First-principles data

compound & case & functional & remark & core-level Zr 3d5/2 binding energy (from the vacuum level of the adsorbate-free surface, calibrated to one measured line) [eV] \\
\hline
bare (-111) surface of monoclinic ZrO2 & surface Zr atom (bonded to 6 O, and to O of the adsorbate; 1.3 Å below the adsorbate-free surface's top heavy atom) beside intact adsorbed H2O, coverage 0.75 per nm² & HSE06 ΔSCF on r²SCAN+rVV10 geometries & its lab check passed, but had no case like this; its calibration, in a metal, may not carry over; at best metastable, as a reacted form is lower; less sure for a transition metal in a compound & 186.86 \\